Calculated properties

- PtPdHgIn (Pmmm): PET-OMAD-S (machine-learned potential) lowest zone-center optical phonon frequency (negative if imaginary) 70.59 1/cm